{"compound": "YTiF6", "space_group": "Fm-3m", "system": "(001) surface, 8.2 Å film", "method": "GGA-PBEsol", "electron affinity [eV]": 3.58}
{"compound": "hexagonal zirconium diselenide", "space_group": "P63/mmc, #194", "system": "substitutional Sb impurity at the Se site (SbSe) (site 2 of 2), 1/24 substitution", "method": "r²SCAN+D3(BJ)-ATM", "substitution energy [eV]": 2.22}
{"compound": "trigonal Nb2MoSe4Te2", "space_group": "P3m1, #156", "system": "substitutional Ta impurity at the Nb site (TaNb) (site 2 of 2), dopant: Ta, 25%", "method": "rVV10", "spin polarisation near the Fermi level [%]": -3.70}
{"compound": "tetragonal MoRh(110)", "space_group": "P4/mmm, #123", "system": "film thickness 9.6 Å", "method": "HSE", "remark": "doubtful: it includes the strain energy of another functional's geometry", "surface energy [J/m²]": 3.19}
{"compound": "hexagonal BaMg6Zn4", "space_group": "P-6m2, #187", "method": "r²SCAN+D3(BJ)", "density of states within about 0.4 eV of the Fermi level [states/eV per atom]": 0.385}
{"compound": "rhombohedral WSTe", "space_group": "R3m, #160", "system": "2D slab, 1 monolayer", "method": "r²SCAN+D3(BJ)", "hole mass (harmonic mean over directions) [m_e]": 3.166}
{"compound": "trigonal InMnGaF6", "space_group": "P312, #149", "method": "HSE", "lattice constant a [Å]": 5.463, "lattice constant c [Å]": 5.968, "density [g/cm³]": 3.806, "mean distance to the nearest neighbour [Å]": 2.033, "shortest distance between two atoms [Å]": 1.906}
{"compound": "wurtzite zinc sulfide", "system": "substitutional Cr impurity at the Zn site (CrZn), 1/18 substitution", "method": "r²SCAN", "net spin moment of the cell [μB]": 4, "largest spin moment on one atom [μB]": 3.470}
{"compound": "BaYNO", "space_group": "Pca21", "system": "(100) surface, 10.7 Å film", "method": "GGA-PBEsol", "surface energy [J/m²]": 0.84}
{"compound": "monoclinic Y4GeBi2Te", "space_group": "P2/m, #10", "system": "neutral Bi vacancy (VBi) (site 1 of 2), supercell of 32 atoms", "method": "r²SCAN", "density of states within about 0.4 eV of the Fermi level [states/eV per atom]": 0.241}
{"compound": "La8PdSn2", "system": "(001) thin film, thickness ≈ 13 Å, indices referred to the ordered cell", "method": "HSE", "density of states within about 0.2 eV of the Fermi level [states/eV per atom]": 0.737}
{"compound": "trigonal TiNi3Zn2(10-10)", "space_group": "P-3m1, #164", "system": "film thickness 3.5 Å", "method": "MACE-MPA-0 (machine-learned potential)", "surface energy [J/m²]": 1.70}
{"compound": "tetragonal Zr2PdAl(110)", "space_group": "P4/mmm, #123", "system": "film thickness 10.6 Å", "method": "HSE", "remark": "doubtful: it includes the strain energy of another functional's geometry", "surface energy [J/m²]": 1.60}
{"compound": "Sn4S6SeTe", "space_group": "P3m1", "system": "neutral S vacancy (site 5 of 6), 36-atom cell, from the pure elements", "method": "rVV10", "formation energy [eV]": 1.26}
{"compound": "tetragonal Ti2MoAl", "space_group": "P4/mmm, #123", "method": "MS-B86bl", "density of states within about 0.4 eV of the Fermi level [states/eV per atom]": 0.691}
{"compound": "monoclinic barium tungstate", "space_group": "C2/c, #15", "system": "substitutional Ge impurity at the W site (GeW), 1/4 substitution", "method": "HSE", "substitution energy [eV]": 7.26}
{"compound": "tetragonal HfZr3CN3", "space_group": "P4mm, #99", "system": "neutral C vacancy (VC), supercell of 32 atoms", "method": "HSE", "density of states within about 0.4 eV of the Fermi level [states/eV per atom]": 0.260}
{"compound": "tetragonal Ca3Pd2Ag(110)", "space_group": "P4/mmm, #123", "system": "film thickness 7.5 Å", "method": "BEEF-vdW", "work function [eV]": 3.25}
{"compound": "monoclinic Sc4SbTeS2", "space_group": "P2/m, #10", "method": "PET-MAD-S 1.6 (machine-learned potential)", "shear modulus (Hill average) [GPa]": 47.41, "Young's modulus (Hill average) [GPa]": 118.7, "highest zone-centre vibration of the computed cell [cm⁻¹]": 329.5, "Poisson's ratio (Hill average)": 0.251, "longitudinal speed of sound in a polycrystal [km/s]": 5.432, "transverse speed of sound in a polycrystal [km/s]": 3.130}
{"compound": "rhombohedral graphite (carbon)", "space_group": "R-3m, #166", "system": "Li at a substitutional site (LiC), 1/64 substitution", "method": "DFT-LDA", "remark": "doubtful: the moment doesn't fit the electron count, so bands are partly filled on this k-mesh", "calculated gap between filled and empty levels [eV]": 0.000}
{"compound": "A15 molybdenum", "method": "OFR2", "calculated band gap [eV]": 0.00, "measured": "Mo (phase not stated): band gap 0 eV (a metal, no gap)"}
{"compound": "orthorhombic Mg7AlPt4", "space_group": "Imma, #74", "system": "dopants on mutually distant sites", "method": "r²SCAN", "remark": "doubtful: the cell, or its vacuum, may be too small for this result", "interaction energy of the pair (negative for attraction) [eV]": 0.083}
{"compound": "cubic HfWZn4", "space_group": "F-43m, #216", "system": "neutral W vacancy (VW), 24-atom supercell, referenced to the pure elements", "method": "PET-MAD-S 1.6 (machine-learned potential)", "formation energy [eV]": 0.74}
{"compound": "MgScZr2", "system": "(110) thin film, thickness of about 9 Å, with substitution of the outermost Mg by Cd", "method": "v2-sregTM", "work function [eV]": 3.61}